Calculations on the ionizing electron–In(CF₃)₂ collision in the gas phase that yields the In(CF₃) cation, a neutral CF₃ fragment and 2 free electrons with r²SCAN-D4//ωB97X-D3(BJ) (remark: not checked against measurements) yield a thermochemical reaction threshold ΔE(0 K) of 8.81 eV. With ωB97M-V//ωB97X-D3(BJ), we obtain for the gas-phase dissociative ionization e⁻ + SeMe(NHMe) → Se(NHMe)⁺ + CH3 + 2 e⁻ (remark: not checked against measurements) a thermochemical reaction threshold ΔE(0 K) of 10.36 eV. Calculations on C₂H₃⁻ formation by dissociative electron capture in gaseous MgH(vinyl) with loss of neutral MgH with PBE0-D3(BJ)//ωB97X-D3(BJ) (remark: not checked against measurements) yield a thermochemical reaction threshold ΔE(0 K) of 2.36 eV. With ωB97M-V//ωB97X-D3(BJ), we obtain for the gas-phase dissociative ionization e⁻ + Nb(vinyl)Cl4 → NbCl4 + C2H3⁺ + 2 e⁻ (remark: not checked against measurements; far from the other functionals) a thermochemical reaction threshold ΔE(0 K) of 10.35 eV. With B2GP-PLYP-D3(BJ)//ωB97X-D3(BJ), we obtain for the gas-phase dissociative ionization e⁻ + SiEtF → SiF⁺ + C2H5 + 2 e⁻ (remark: not checked against measurements) a thermochemical reaction threshold ΔE(0 K) of 10.28 eV. With B2GP-PLYP-D3(BJ)//ωB97X-D3(BJ), we obtain for the gas-phase dissociative ionization e⁻ + ZnEt(nPr) → ZnEt⁺ + nPr + 2 e⁻ (remark: not checked against measurements) a thermochemical reaction threshold ΔE(0 K) of 9.72 eV. Calculations on dissociative ionization of gaseous SbOF into SbF + O⁺ + 2 e⁻ by electron impact with B2GP-PLYP-D3(BJ)//ωB97X-D3(BJ) (remark: not checked against measurements) yield a thermochemical reaction threshold ΔE(0 K) of 18.40 eV. Calculations on the gas-phase dissociative ionization e⁻ + RuBr2 → RuBr + Br⁺ + 2 e⁻ with B2GP-PLYP-D3(BJ)//ωB97X-D3(BJ) (remark: not checked against measurements; includes a large, rough spin-orbit shift) yield a thermochemical reaction threshold ΔE(0 K) of 14.97 eV. With PBE0-D3(BJ)//ωB97X-D3(BJ), we obtain for the gas-phase ion-pair formation e⁻ + ReCl5 → ReCl4⁺ + Cl⁻ + e⁻ (remark: not checked against measurements) a thermochemical reaction threshold ΔE(0 K) of 7.35 eV. With r²SCAN-D4//ωB97X-D3(BJ), we obtain for the gas-phase dissociative electron attachment e⁻ + MgH(NEtMe) → Mg(NEtMe) + H⁻ (remark: not checked against measurements) a thermochemical reaction threshold ΔE(0 K) of 2.17 eV. Calculations on the reaction SO(OH)₂(g) + e⁻ → SO₂(OH)(g) + H⁻(g) (parent molecule: sulfurous acid) with r²SCAN-D4//ωB97X-D3(BJ) (remark: not checked against measurements) yield a thermochemical reaction threshold ΔE(0 K) of 2.72 eV. With B2GP-PLYP-D3(BJ)//ωB97X-D3(BJ), we obtain for electron-impact ion-pair formation from gas-phase GaHCl giving GaH⁺ and Cl⁻ (remark: not checked against measurements) a thermochemical reaction threshold ΔE(0 K) of 7.78 eV.